We ran PBEsol on Ga2La3 (I4/mmm, no. 139) (+3% biaxial strain in the (001) plane) (remark: doubtful) and found that its energy relative to the unstrained cell is 5.221 meV/atom.
When Al2PSb (R3m) (-1.2% biaxial strain in the (0001) plane) is calculated with LAK, the energy relative to the unstrained cell is 3.549 meV/atom and the mean in-plane stress, positive in tension is -1.875 GPa.